compound	space group	system	method	remark	result
AgCuAl₂Te₄	I-4, No. 82	P dopant on a Te site, on 1 of 16 sublattice sites	DFT (LDA)	doubtful: it includes the strain energy of another functional's geometry	energy of substitution 0.7 eV
cubic Ca₂Sn (311) surface	-	11.3 Å slab	r2SCAN+SOC	doubtful: it includes the strain energy of another functional's geometry	surface energy γ 1.0 J/m²
Y₄SeS₂ (10-11) surface	R-3m, No. 166	6.6 Å slab	hybrid DFT (HSE06)	-	theoretical VBM–CBM gap 0.0 eV
Rb₂GeBr₂I₂	I4/mmm, No. 139	-	TM	-	m_h* (harmonic average over directions) 0.199 mₑ